Simulation summary

formula; symmetry; system; theory; remark; lattice parameter a [Å]; c [Å]; crystallographic density Dx [g/cm³]; mean nearest-neighbour (NN) spacing [Å]; minimum first-shell distance around N [Å]; longest N–X distance (X = first-shell neighbor) [Å]
CrMoN₂; No. 164; pressure: 8 GPa; DFT (PBE); doubtful; 2.771; 5.370; 8.182; 2.058; 2.025; 2.154